La2NiAg (P21/m), neutral native La interstitial, supercell of 32 atoms by DFT (r2SCAN) → density of states within about 0.4 eV of the Fermi level 0.839 states/eV per atom
Zr2Ti2NbN5 (R3m), neutral Nb on the Zr site (site 1 of 2), 40-atom cell, chemical potentials of the pure elements by hybrid DFT (HSE06) (remark: doubtful: it includes the strain energy of another functional's geometry) → defect formation energy 1.25 eV
Pd2AuTe6 (P-31m), (11-20) face, film 14.2 angstroms in thickness by DFT (PBEsol) → work function 4.66 eV
Zn5S2SeTe2 (R3m) by DFT (PBEsol) → elastic Debye temperature 268.9 K
SrMgZn (P4/nmm), (101) face, film 7.9 angstroms in thickness by DFT (PBEsol) → surface energy 0.76 J/m²
LiCa4Sc3 (Cmmm) by hybrid DFT (HSE06) → bulk modulus 26 GPa
NiSiO3 (C2/c), neutral O vacancy defect (site 3 of 3), supercell of 40 atoms by hybrid DFT (HSE06) → mean outward shift of the defect site's first shell of neighbours -0.244 Å, largest shift of a host atom 0.364 Å
NiAu2 (I4/mmm), (110) face, film 6.0 angstroms in thickness by DFT (r2SCAN) → work function 5.26 eV